Computed values

## β-ZrF4 (100) surface, top Zr atom (originally bonded to 6 F) carrying 2 NH3, simulation cell with a 1.54 nm² cross-section parallel to the surface
r2SCAN+rVV10 results
atomic charge of Zr from Bader analysis: 2.84 e
overall QTAIM (Bader) charge of the ligands: 0.27 e
outward movement of the Zr atom: 0.17 Å
shortest bond distance from the Zr atom to the surface: 2.09 Å
number of surface bonds retained by the Zr atom: 5

## C (Fd-3m), Zr on C's site
DFT (r2SCAN) results
Q_Bader(Zr), q = +1: 1.85 e
Q_Bader(Zr), q = 0: 1.77 e
Q_Bader(Zr), q = -1: 1.54 e